DFT results

| Formula | Space group | Case | Method | Remark | Result |
|---|---|---|---|---|---|
| Cd5Hg2SeTe6 | Imm2, orthorhombic | - | Stillinger-Weber (force field) | - | lowest ω_opt(Γ) (< 0 if imaginary) 29.87 1/cm |
| B2C6Cs | Amm2, orthorhombic | -0.8% uniaxial deformation along [010] | DFT-PBE | doubtful: the k-mesh, or the interpolation on it, may be too coarse | near-Fermi-level density of states (DOS, window half-width ≈ 0.2 eV) 0.223 states/eV per atom |
| Li2MoO6Ti | R-3, rhombohedral | - | SevenNet-l3i5 (machine-learned potential) | - | bulk modulus K 138 GPa |
| ordered AlP0.5As0.5 | R-3m, rhombohedral | - | DFT (r2SCAN) | - | lowest ω_opt(Γ) (< 0 if imaginary) 130.0 1/cm |
| brucite (H2MgO2) | - | +6.75% shear, axes [0001] and [1-100] | PBE+D3(BJ) | - | calculated Eg 4.5 eV |
| Hf3O9PbSr2 | P4/mmm, tetragonal | - | MACE-MPA-0 (machine-learned potential) | - | bulk modulus K 167 GPa |
| ordered Mg0.25Zn0.75O | Pmn21, orthorhombic | - | rigid-ion Morse (force field) | - | atomic volume 12 Å³/atom |
| N2SiZr | P4/mmm, tetragonal | - | DFT-PBE | - | atomic volume 11 Å³/atom |
| GeHfO4 | Pnc2, orthorhombic | - | DFT-PBE | without LO-TO splitting | ω_max(Γ) 753 1/cm |
| Ge4SSe2Te | Pm, monoclinic | ε_biax = +2.25% in the (001) plane | GW (G0W0@PBE) | - | calculated lowest direct bandgap 1.182 eV |
| Li2TaNbO6 | C2/c | - | DFT-PBE | - | unit-cell parameter a 5.099 Å; lattice constant b 9.721 Å; lattice constant c 10.29 Å; ρ_calc 5.086 g/cm³; mean distance to the closest neighbouring atom 1.983 Å; conventional unit-cell parameter β 100.6 degrees |
| O4SiTi | Pmma, orthorhombic | - | PET-OMat-S (machine-learned potential) | - | atomic volume 21 Å³/atom |